crystal, space group, functional, net spin moment [Bohr magnetons per atom]
Rb2SbBrCl4, C2, r2SCAN+rVV10, 0.0
NaZnF3, R3, r2SCAN meta-GGA, 0.0